Calculated properties

At the rVV10 level, Zn4TeSeCl4 (space group C2/m) (remark: doubtful: the cell and its end members may not have kept one structure) shows an energy of mixing from Zn2SeCl2 and Zn2TeCl2 in the P-3m1 structure of 10.03 meV/atom.